1. cubic Mo3Al [Pm-3n], interstitial helium (He_i) diffusion, under 1 bar of He, as if the solution stayed dilute and no compound formed: PBEsol + harmonic transition-state theory on rescaled r²SCAN geometries and vibrations (remark: not checked against measurements) log10 permeability in atoms/(m·s) at 100 °C -53.1, log10 permeability in atoms/(m·s) at 400 °C -22.3, log10 permeability in atoms/(m·s) at 800 °C -7.9
2. orthorhombic titanium disilicide [Cmcm], interstitial nitrogen (N_i) diffusion, in the fastest direction, along [001], under 1 bar each of NH3 and H2, as if the solution stayed dilute and no compound formed: RPBE + harmonic transition-state theory on rescaled r²SCAN geometries and vibrations (remark: not checked against measurements; an unconverged hop may be higher) log10 permeability in atoms/(m·s) at 100 °C -16.8, log10 permeability in atoms/(m·s) at 400 °C 1.2, log10 permeability in atoms/(m·s) at 800 °C 9.8
3. NiSi2 [Fm-3m], N migration by the interstitial mechanism, under 1 bar of N2, as if the solution stayed dilute and no compound formed: r²SCAN+rVV10 + harmonic transition-state theory on rescaled r²SCAN geometries and vibrations (remark: not checked against measurements) log10 permeability in atoms/(m·s) at 100 °C -5.6, log10 permeability in atoms/(m·s) at 400 °C 5.4, log10 permeability in atoms/(m·s) at 800 °C 10.4
4. cubic trinickel aluminide [Pm-3m], interstitial iodine (I_i) diffusion, at rest I takes a site of Al and pushes that atom out, under 1 bar of I2, as if the solution stayed dilute and no compound formed: PBEsol + harmonic transition-state theory on rescaled r²SCAN geometries and vibrations (remark: not checked against measurements; run without spin, though r2SCAN would give the crystal moments; the lowest interstitial has a host atom off its site, which may take a high barrier to reach; in the undisturbed crystal it would dissolve less, bind to vacancies much more strongly and perhaps move faster; the small cell strains the interstitial, raising its energy; the small cell strains the saddle, raising its energy; one saddle of the network is mostly a move of host atoms, with an assumed prefactor; reaching this path from the most stable site may cost more) log10 permeability in atoms/(m·s) at 100 °C -76.0, log10 permeability in atoms/(m·s) at 400 °C -34.4, log10 permeability in atoms/(m·s) at 800 °C -15.2
5. VSi2 [P6222], C migration by the interstitial mechanism, in the fastest direction, within the (001) plane, under 1 bar each of CH4 and H2, as if the solution stayed dilute and no compound formed: r²SCAN+rVV10 + harmonic transition-state theory on rescaled r²SCAN geometries and vibrations (remark: not checked against measurements; reaching this path from the most stable site may cost more) log10 permeability in atoms/(m·s) at 100 °C -37.2, log10 permeability in atoms/(m·s) at 400 °C -8.5, log10 permeability in atoms/(m·s) at 800 °C 5.1
6. orthorhombic rhodium monosilicide [Pnma], interstitial phosphorus (P_i) diffusion, at rest P takes a site of Si and pushes that atom out, in the fastest direction, along [010], under 1 bar each of PH3 and H2, as if the solution stayed dilute and no compound formed: r²SCAN+rVV10 + harmonic transition-state theory on rescaled r²SCAN geometries and vibrations (remark: not checked against measurements; the lowest interstitial has a host atom off its site, which may take a high barrier to reach; in the undisturbed crystal it would dissolve less, bind to vacancies more strongly and perhaps move faster; one saddle of the network is mostly a move of host atoms, with an assumed prefactor; one hop wasn't confirmed by a DFT saddle, so a barrier may be higher; reaching this path from the most stable site may cost more) log10 permeability in atoms/(m·s) at 100 °C -22.7, log10 permeability in atoms/(m·s) at 400 °C -2.6, log10 permeability in atoms/(m·s) at 800 °C 6.8
7. trigonal divanadium nitride [P-31m], interstitial fluorine (F_i) diffusion, in the fastest direction, within the (001) plane, under 1 bar each of HF and H2, as if the solution stayed dilute and no compound formed: r²SCAN+rVV10 + harmonic transition-state theory on rescaled r²SCAN geometries and vibrations (remark: not checked against measurements; reaching this path from the most stable site may cost more) log10 permeability in atoms/(m·s) at 100 °C -19.5, log10 permeability in atoms/(m·s) at 400 °C -3.2, log10 permeability in atoms/(m·s) at 800 °C 4.4
8. Au [Fm-3m], Cl migration by the interstitial mechanism, under 1 bar each of HCl and H2, as if the solution stayed dilute and no compound formed: r²SCAN + harmonic transition-state theory (remark: not checked against measurements; the small cell strains the interstitial, raising its energy; the small cell strains the saddle, raising its energy; the barrier differs much at the rougher settings that chose the path) log10 permeability in atoms/(m·s) at 100 °C -40.2, log10 permeability in atoms/(m·s) at 400 °C -14.2, log10 permeability in atoms/(m·s) at 800 °C -2.1